non-crystalline Ga2O3, H atom (neighbours Ga at 1.66 Å (which has 4 O), Ga at 2.15 Å (4 O); nearest O at 2.47 and 2.52 Å) at an O vacancy holding one H (charge 0; as H on metal; the missing O was bonded to 3 Ga; nearest metals Ga at 2.0 Å, Ga at 2.1 Å, Ga at 2.1 Å, Ga at 3.0 Å and Ga at 3.2 Å); LAK on r²SCAN geometries (remark: a learned potential made the glass; this form is never the stable one in HSE06); s-orbital spin population in the atom's PAW sphere 0.001 electrons
non-crystalline InGaZnO4, In atom (neighbours O at 2.07, 2.16, 2.18, 2.19, 2.33 and 2.36 Å; nearest metal Ga at 3.15 Å; 3.94 Å from the defect) at an O vacancy with one H 2.5 Å away (charge 0; as H on metal; the missing O was bonded to 2 In and 2 Zn; the metals nearest to the vacant site are In at 2.3 Å, Zn at 2.4 Å, Zn at 2.4 Å, In at 2.8 Å and Zn at 2.9 Å); HSE06 on r²SCAN geometries (remark: a learned potential made the glass; it may ionize in a larger cell; this form is never the stable one in HSE06); s-orbital spin population in the atom's PAW sphere 0.007 electrons; α minus β p-electron population in the atom's PAW sphere 0.001 electrons; d spin density integrated over the atom's PAW sphere 0.001 electrons